amorphous phase of ZrSiO₄, one N2 molecule, energetically preferred site in one glass model, centered 2.71 Å from the nearest atom of the unperturbed network, closest approach N–Zr at 2.51 Å, guest at rest by r²SCAN+rVV10 (remark: a learned potential made the glass; bonds of the glass change) -> net molecular charge (Bader) -0.02 e, separation of the bonded atoms in the molecule 1.110 angstrom, maximum atomic displacement of the glass 0.72 angstrom, glass-network distortion energy ΔE_dist 0.23 eV, strain energy not recovered on removing the gas 0.05 eV
CH₃(ads) on Rh(211) with an initial EtCp coverage of 1.7 per nm², slab area 1.78 × 10⁻¹⁴ cm² per cell by RPBE//rev-vdW-DF2 (remark: the same calculation in rev-vdW-DF2 missed its lab check on clean surfaces) -> adsorption energy E_ads (negative = bound) -1.83 eV
the reaction SiH2Cl2* → SiH2Cl* + Cl* on Si-terminated NbSi2(10-12) precovered with 3.9 N(CH3)2 per nm², 1.53 nm² cell by rev-vdW-DF2 (remark: this method missed its lab check on clean surfaces' barriers; the barrier may be far too high, as the path may not begin at the reactant's lowest pose; the layer rearranges into a higher form than its reference, and a lower one may exist; getting through the layer probably has a higher barrier; the saddle is mainly another motion than the bond's breaking; further bonds break past the saddle) -> transition-state energy relative to the gas-phase reactant 0.10 eV
amorphous InGaZnO₄ with 6.9 OH/nm², band of the bend of OH bonded to Ga and In (mixed with the bend of OH bonded to two Zn; the lower in wavenumber of 2 such; one mode per cell) at the reacting site before the step O-H* + HfCl4 → O-HfCl3* + HCl, computational cell 1.2 nm² in area by DFT-PBEsol (remark: such values missed their lab check in r2SCAN+rVV10; one small patch, and a learned potential made the glass) -> harmonic vibrational frequency 837 cm-1
clean Pd(111) single-crystal surface, ordered monolayer of the carboxylic acid C9H18O2 (R-COOH → RCOO* + ½ H2, R = octyl), 5.09 molecules/nm², 1 per cell by optB88-vdW on rev-vdW-DF2 geometries (remark: not checked against measurements; r2SCAN+rVV10's magnetism here may be an artefact) -> ΔE_rxn per molecule (vs uncoated surface + gas, negative if favourable) -1.21 eV
perovskite compound NaTaO₃, (111)-oriented film under -2% biaxial strain, space group P21/c by r²SCAN+rVV10 (remark: not checked against measurements) -> average Na–ligand bond length 2.457 angstrom, shortest bond distance involving sodium 2.301 angstrom, CN_eff(Na) 7.3, largest Na displacement magnitude u_max from ideal positions 0.21 angstrom, average Ta–ligand bond length 1.973 angstrom, shortest bond distance involving tantalum 1.967 angstrom
cubic silicon carbide (SiC) [No. 216], under uniaxial tension along [221], all other stress components relaxed by DFT (r2SCAN) (remark: this method missed its lab check) -> ideal tensile strength σ_ideal at the first Cauchy stress maximum 49.4 GPa, theoretical strength as a fraction of the modulus of elasticity E 0.093
silicon (Si), germanium–indium defect pair (Ge_Si–In_Si), spin magnetic moments of 1 and 0 μB in charge states 0 and -1, respectively by HISS (remark: from an extrapolated curve; such barriers missed their lab check, and real ones can be far lower) -> classical activation energy for electron capture at charge 0, from the CC diagram 1.06 eV, Marcus barrier for electron capture in charge state 0 1.45 eV, classical barrier for hole capture at charge state -1 (configuration-coordinate diagram) 0.03 eV, E_b (Marcus), hole capture, q = -1 0.01 eV
a-GaZnO (Ga:Zn = 1:2), Ga atom (bonded to 4 O at 1.82 to 1.85 Å), defect-free, melt-quenched sample 4 by LAK on r²SCAN geometries (remark: such values missed their lab check; a learned potential made the glass) -> ⁷¹Ga C_Q 7.4 MHz
amorphous 5:1:3 indium-gallium-zinc oxide, O atom (bonded to 2 In, 1 Ga and 1 Zn; 2.63 Å from the defect) at an O vacancy holding one H (charge -1; as H on metal; the missing O was bonded to 2 In, 1 Ga and 1 Zn; nearest metals Ga at 1.8 Å, In at 2.1 Å, In at 2.2 Å, Zn at 2.2 Å and In at 3.5 Å) by DFT (r2SCAN) (remark: such values missed their lab check; a learned potential made the glass; it may ionize in a larger cell; metals trap two of the electrons, and in HSE06 such forms are almost never as stable as charge +1) -> ¹⁷O QCC (C_Q) -1.63 MHz, quadrupolar asymmetry 0.74
bare CoSi2(111), ending in a Si-Co-Si trilayer, ordered monolayer of the thiol C12H26S (R-SH → RS* + ½ H2, R = dodecyl), 5.47 molecules/nm², 2 per cell by rev-vdW-DF2 (remark: this kind of calculation missed its lab check; such tilts were far too large) -> average chain tilt angle with respect to the surface normal 8.5 °
K_i in amorphous Ru₇₀Ta₃₀, optimized from starting points in the largest free-volume pockets, avg. over sites by DFT (r2SCAN) (remark: not checked against measurements; a learned potential made the glass; other atoms move most in some hops) -> solution energy at the saddle point of the lowest-barrier hop, relative to bulk K 6.98 eV
gaseous CoCp(C2H4), name: (cyclopentadienyl)(ethylene)cobalt by binary-encounter-Bethe (BEB) theory on G0W0 levels//ωB97X-D3(BJ) (remark: not checked against measurements) -> maximum total ionisation cross section by electron impact 21.8 Å², electron kinetic energy at the ionisation cross-section peak (E_peak) 80 eV
α-quartz SiO2(0001) with 9.7 geminal silanols per nm², surface O atom (bonded to Si; accepting an H bond from N, accepting an H bond from O; level with the adsorbate-free surface's top heavy atom) beside reacted HNEt2 (turned into C4H12N (with H from the slab, with no bond to the surface)), coverage 0.70 per nm² by r²SCAN on r²SCAN+rVV10 geometries (remark: other products may be lower) -> atoms-in-molecules (AIM) charge on O in the ground state -1.50 e, net Bader charge of the core-ionized oxygen atom, core-hole charge included -0.84 e
the reactant complex of the gas-phase protolysis Ru(NH2)2F3 + NH3 → Ru(NH2)3F2 + HF, doublet by r²SCAN-D4//ωB97X-D3(BJ) (remark: not checked against measurements) -> relative enthalpy ΔH at 298 K (isolated reactants taken as zero) -63.9 kJ mol⁻¹
gallium(III) arsenide (GaAs), nitrogen in an interstitial position (Nᵢ), spin magnetic moments of 1 and 0 μB in charge states 0 and -1, respectively by DFT (r2SCAN) (remark: from an extrapolated curve; such barriers missed their lab check, and real ones can be far lower) -> classical barrier for hole capture at charge state -1 (configuration-coordinate diagram) 0.20 eV
α-quartz germanium oxide, yttrium–hydrogen defect pair (Y_Ge–Hᵢ), charge +1, spin 1/2, about C1 symmetry, nucleus: Y with 7 O at 2.01 to 3.03 Å, part of the defect, 3.03 Å from the atom with the most spin by PBEsol on HSE06 geometries (remark: a lower, rearranged state exists; the isotropic part lacks core polarization) -> ⁸⁹Y isotropic hyperfine coupling constant 1.68 MHz, ⁸⁹Y dipolar hyperfine coupling constant T (A∥ = A_iso + 2T) -0.04 MHz
amorphous-phase GaF₃, ligand transfer F* + SiCl4 → Cl* + SiFCl3, which hands Cl to a top Ga atom (originally bonded to 5 F), periodic surface cell, 1.39 nm² in area by RPBE//r²SCAN+rVV10 (remark: not checked against measurements; one site of one small amorphous model) -> E_ads of the reactant prior to reaction (more negative = stronger binding) 0.30 eV, energy of reaction between the separated reactants and the separated products -0.79 eV, reaction energy from the separated reactants to the adsorbed products, before desorption -0.60 eV, reaction energy of the product desorption step -0.19 eV
bare AlN(10-10), N atom (in C9H24HfN3; bonded to 2 C and Hf) of reacted Hf(NEtMe)4 (split into C9H24HfN3 (on Al and N) and C3H8N (on Al)), coverage 0.59 per nm² by HSE06 ΔSCF on r²SCAN+rVV10 geometries (remark: its lab check passed, but had no case like this; other products may be lower) -> N 1s BE (vs. E_vac of the adsorbate-free surface, one-point calibration to experiment) 402.88 eV, nitrogen 1s core-electron binding energy shift (ΔCEBE) from the same level in the substrate 1.76 eV
gaseous SnOBr, name: bromooxotin by G0W0@ωB97X-D3(BJ)//ωB97X-D3(BJ) (remark: not checked against measurements) -> ionization energy of occupied level 1, counted from the highest, degenerate levels grouped 10.1 eV, ionization energy of occupied level 2, counted from the highest, degenerate levels grouped 10.2 eV, ionization energy of occupied level 3, counted from the highest, degenerate levels grouped 10.8 eV, ionization energy of occupied level 4, counted from the highest, degenerate levels grouped 10.9 eV, ionization energy of occupied level 5, counted from the highest, degenerate levels grouped 11.0 eV, ionization energy of occupied level 6, counted from the highest, degenerate levels grouped 11.6 eV
gaseous RhCp(PH3), name: (cyclopentadienyl)(phosphine)rhodium by G0W0@ωB97X-D3(BJ)//ωB97X-D3(BJ) (remark: not checked against measurements; a ground state's spin is unsure) -> ionization energy of occupied level 19, counted from the highest, degenerate levels grouped 17.3 eV, ionization energy of occupied level 20, counted from the highest, degenerate levels grouped 17.7 eV, ionization energy of occupied level 21, counted from the highest, degenerate levels grouped 21.2 eV, ionization energy of occupied level 22, counted from the highest, degenerate levels grouped 22.2 eV, ionization energy of occupied level 23, counted from the highest, degenerate levels grouped 26.6 eV
(2,4-dimethylpentadienyl)(ethylcyclopentadienyl)ruthenium adsorbed on bare β-Mo2N(001), non-dissociative adsorption, θ = 0.69 nm⁻² by r²SCAN+rVV10 (remark: partly dissociated, with a bond stretched by over 18%; the surface is metastable, as it has a lower form) -> minimum Ru-Mo distance between adsorbate Ru and surface Mo 2.51 angstrom, largest change in Ru-C bond length on adsorption 2.301 angstrom, largest C-C bond length change upon adsorption 0.069 angstrom, largest change in C-H bond length on adsorption 0.025 angstrom
SiBr₂* → SiBr* + Br* on Si-terminated ZrSi₂(021) (c < a < b) by r²SCAN+rVV10//rev-vdW-DF2 (remark: not checked against measurements) -> reaction energy with each species adsorbed separately -1.02 eV
tetragonal ordered AlSb₀.₅As₀.₅ [No. 115], gold in an interstitial position (Auᵢ), ordered phase of the alloy by r²SCAN+rVV10 with HSE06 band edges (remark: a lower state may be missing; spin-orbit coupling matters here, and is left out; less sure for a partly filled d or f shell) -> transition level ε(+/−) measured from the VBM 1.02 eV, transition level ε(+/−) measured down from the CBM 0.31 eV
gas-phase protolysis Pt(CH3)(cod)F + HF → Pt(cod)F2 + CH4, cod: 1,5-cyclooctadiene by ωB97M-V//ωB97X-D3(BJ) (remark: this method missed its lab check on activation energies) -> enthalpy barrier at 298 K with respect to the free reactants on the singlet potential energy surface 120.2 kJ mol⁻¹
wurtzite GaN [P63mc], Fe on Ga's site next to interstitial N, in its lowest form at each charge by DFT (r2SCAN) (remark: not checked against measurements) -> min eig(P_ij), elastic dipole tensor, q = -1, E_F − E_VBM = 0 (positive for expansion) 9.5 eV, intermediate principal component of the defect elastic dipole in charge state -1, Fermi energy at the valence-band maximum, positive for a defect that expands the host 12.1 eV, largest principal value of the elastic dipole tensor in charge state -1 with the Fermi level at the VBM (positive for lattice expansion) 15.0 eV
ordered Hf₀.₅Zr₀.₅O₂ [No. 7], silver-on-hafnium substitution (Ag_Hf), polar orthorhombic phase, Hf and Zr in alternate (001) planes, charge 0, spin 1/2, about C1 symmetry, nucleus: Zr with 7 O at 2.02 to 2.27 Å, 2.1 Å from the atom with the most spin by hybrid DFT (HSE06) (remark: not checked against measurements; the sign means little, as η is near 1) -> quadrupole interaction constant eQV_zz/h for zirconium-91 -29.1 MHz, η_EFG 0.90
missing O atom with N added, near the boundary of amorphous SiO₂ on amorphous InGaZnO₄, at a depth of 0.3 Å in amorphous SiO₂ from interface 1 by DFT (r2SCAN) (remark: one site in one model; a metastable level in HSE06; the passivant doesn't stay bonded at the defect; the defect moves or rebonds away from this site; a nearby site is lower; a lower state of another sort isn't counted; includes a wider rearrangement of the stack; an unsure charge correction; its depth differs with its charge; the same calculation in HSE06 missed its lab check) -> +5/+4 trap level above the valence band edge of amorphous InGaZnO₄ 1.34 eV
crystal of Re(C₇H₁₅O₂)O₃ (C₇H₁₅O₂, SMILES COC(C)(C)C(C)(C)[O-]), molecular crystal, space group 61 (Pbca), unit cell of 8 formula units by r²SCAN-D4//rev-vdW-DF2 (remark: the same calculation in rev-vdW-DF2 missed its lab check on differences between like compounds) -> ΔE_sub (static, no vibrations) 108.3 kJ mol⁻¹, sublimation enthalpy at 298 K from the static energy with a −2RT correction 103.4 kJ mol⁻¹, D4 dispersion contribution to the static sublimation energy 52.4 kJ mol⁻¹
cleavage of B-O in BF₂-OSi(OH)₃ (cluster model for borosilicate glass) by OH⁻/N(CH₃)₄⁺ in aqueous media, explicit solvation by 3 extra waters, 1 molar etchant in preassociated form, associative channel by ωB97M-V/SMD//B3LYP-D4 (remark: this method missed its lab check) -> G_rel of the reactant complex (RC) at 25 °C, with the infinitely separated reactants set to zero -28.6 kJ mol⁻¹, G(first intermediate, adduct) − G(separated reactants) at 25 °C -120.0 kJ mol⁻¹, Gibbs free energy of TS2 (3 H transfers) relative to the separated reactants at 25 °C -18.1 kJ mol⁻¹, Gibbs free energy of the second intermediate (adduct) relative to the separated reactants at 25 °C -23.2 kJ mol⁻¹, free energy of the third transition state (B-O bond breaking) with respect to the isolated reactants at 25 °C -22.8 kJ mol⁻¹, product-complex free energy at 25 °C, referenced to the free reactants -116.5 kJ mol⁻¹
gallium and vanadium co-doped tetragonal-phase HfO₂ (P42/nmc), at 9.38% and 9.38% of cation sites, respectively, no applied stress, one SQS realization with cell contents Hf₂₆Ga₃V₃O₆₄ by DFT (r2SCAN) (remark: the same calculation in r2SCAN+rVV10 missed its lab check; the tetragonal cell is distorted, and is tetragonal only on average) -> tr(ε^S)/3 (static, relative) 27.5, lowest eigenvalue of the clamped static dielectric tensor 17.6, median principal value of the static relative permittivity tensor, constant strain 27.6, ε_max^S (static, largest principal value) 37.2
a-GaZnO (Ga:Zn = 1:1), H atom (neighbours Zn at 1.59 Å (which has 3 O), Zn at 1.79 Å (4 O); nearest O at 2.40 and 2.75 Å) at interstitial H (charge -1; as H on metal; nearest metals Zn at 1.6 Å, Zn at 1.8 Å, Ga at 3.1 Å, Ga at 3.1 Å and Zn at 3.3 Å) by LAK on r²SCAN geometries (remark: such values missed their lab check, which had only other elements; a learned potential made the glass; usually not the lowest form at this charge) -> ²H quadrupole coupling constant C_Q 0.064 MHz, quadrupolar asymmetry 0.47